Computed values

## calcium pyroantimonate(100) slab (Imma)
DFT-r2SCAN results
ionisation potential from a semi-local functional: 6.23 eV
EA (semi-local DFT): 3.50 eV

## tetragonal AlInP₂(001) [zincblende (100)] on orthorhombic BaNb₂O₆(021)
r²SCAN+rVV10 with HSE06 band edges results
valence-band edge of AlInP₂ above that of BaNb₂O₆: 3.67 eV
conduction-band edge of AlInP₂ above that of BaNb₂O₆: 1.52 eV

## orthorhombic CaTiO₃(100) on tetragonal Ga₂AsP(112) [zincblende (110)], coincidence cell 3
r²SCAN+rVV10 with HSE06 band edges results
valence-band edge of CaTiO₃ above that of Ga₂AsP: -3.67 eV
conduction-band edge of CaTiO₃ above that of Ga₂AsP: -1.50 eV

## F-43m GaN(110) on Fd-3m La2Hf2O7(110)
r²SCAN+rVV10 results
work of interfacial separation: 1.03 J/m²
shortest interatomic distance across the interface: 1.88 Å
interfacial dipole energy: 0.808 eV

## trigonal TiTe₂(0001) on top of cubic MgAu(100), coincidence cell 4
r²SCAN+rVV10 results
work of interfacial separation: 1.09 J/m²
shortest interatomic distance across the interface: 2.85 Å
work function of TiTe₂ minus that of MgAu: 1.62 eV

## Ca₃CdZr₂Ti₂O₁₂ (P4₂)
DFT-r2SCAN results
formation energy from the elements: -3.27 eV/atom

## cubic NaCl(100) on orthorhombic AgCu₂PS₄(010)
r²SCAN+rVV10 with HSE06 band edges results
valence-band edge of NaCl above that of AgCu₂PS₄: -1.72 eV
conduction-band edge of NaCl above that of AgCu₂PS₄: 2.47 eV

## P4/mmm FePt(001) on Fd-3m ZnGa2O4(100)
r²SCAN+rVV10 with HSE06 band edges results
remark: this method failed a lab check: a barrier's change between two metals on one substrate
Schottky barrier to the conduction band: 0.959 eV
Schottky barrier to the valence band: 3.46 eV

## TiV₃Os₃C₂ (P6₃mc)
DFT-r2SCAN results
ρ_calc: 12.22 g/cm^3
formation energy ΔE_cp relative to the most competing phases: 170 meV atom⁻¹
atomisation energy per atom: 6.82 eV/atom
electronic density of states at the Fermi level N(E_F): 0.72 per eV per atom

## rosiaite-type PbSb₂O₆(101̄2) on tetragonal ZnGa₂S₄(100)
r²SCAN+rVV10 with HSE06 band edges results
valence-band edge of PbSb₂O₆ above that of ZnGa₂S₄: -0.461 eV
conduction-band edge of PbSb₂O₆ above that of ZnGa₂S₄: -0.819 eV

## zinc-blende ZnTe(110) on top of cubic Dy₂O₃(110)
r²SCAN+rVV10 results
work of interfacial separation: 0.574 J/m²
shortest interatomic distance across the interface: 1.95 Å
interfacial dipole energy: 1.59 eV

## amorphous Si1O0.8N0.8 on 4H-SiC
dielectric-dependent PBE0 results
remark: a learned potential made the glass
calculated gate dielectric bandgap: 6.43 eV

## W(110) on MoC(101̄0)
r²SCAN+rVV10 results
work of separation (WoS): 6.13 J/m²
adhesion energy W_ad (capped at twice the metal's surface energy): 6.13 J/m²
wetting angle θ: 55.5 °
vertical distance across the interface: 1.56 Å

## Fm-3m BaO(100) on I4/mmm Sm2O2Te(102)
r²SCAN+rVV10 results
work of interfacial separation: 0.922 J/m²
shortest interatomic distance across the interface: 2.33 Å
interfacial dipole energy: -1.52 eV

## Fm-3m NaBr(100) on I4/mcm KN3(112), fit 2
r²SCAN+rVV10 results
work of interfacial separation: 0.296 J/m²
shortest interatomic distance across the interface: 2.39 Å
interfacial dipole energy: 0.721 eV

## P43212 ZnP2(001) on F-43m ZnSe(100)
r²SCAN+rVV10 results
work of interfacial separation: 0.475 J/m²
shortest interatomic distance across the interface: 2.32 Å
interfacial dipole energy: -0.334 eV